Computed values

| formula | symmetry | system | theory | change in volume [%] |
|---|---|---|---|---|
| Li4AgBr5 | I4/mmm | at 1 GPa | PBE | -3.228 |